{"compound": "InAlO3", "space_group": "I4/mcm", "method": "DFT (LDA)", "remark": "doubtful", "hole conductivity effective mass (directional harmonic mean) [m₀]": 2.393}
{"compound": "rhombohedral PtCo3SnS2", "space_group": "R-3m, No. 166", "system": "under uniaxial strain of +1.6% in the [0001] direction, other dimensions fixed", "method": "DFT-PBEsol", "mean NN distance [angstrom]": 2.282, "shortest Co–X distance (X in the first shell) [angstrom]": 2.142, "maximum first-shell bond length around cobalt [angstrom]": 2.142}
{"compound": "L12 Pt3Sn", "space_group": "Pm-3m, No. 221", "system": "biaxial ε_∥ = -0.75%, (110) plane", "method": "DFT-PBEsol", "DOS within ~0.2 eV of E_F [states/eV per atom]": 0.295, "mean Fermi speed [10⁵ m/s]": 3.109, "total energy per atom referenced to zero strain [meV per atom]": 1.669, "mean in-plane stress σ_∥ (positive = tensile) [GPa]": -2.210}
{"compound": "orthorhombic Ca3SiSe", "space_group": "Imma, No. 74", "method": "GLLB-SC", "calculated minimum direct energy gap [eV]": 1.512}